Crystal & Symmetry & Functional & Remark & Result \\
\hline
BaSb2O6 & P-31m & HSE06 hybrid DFT & - & computed least direct gap 4.94 eV \\
tetragonal Cs2CdSnSe4 & No. 121 & HSE06 hybrid DFT & - & computed least direct gap 2.68 eV \\
rhombohedral TlPrTe2 & No. 166 & HSE06 hybrid DFT & 4f levels left out & computed least direct gap 1.92 eV; computed band gap with spin-orbit coupling 0.99 eV \\
SrMg2(AsO4)2 & R-3 & r2SCAN meta-GGA & - & computed least direct gap 4.45 eV \\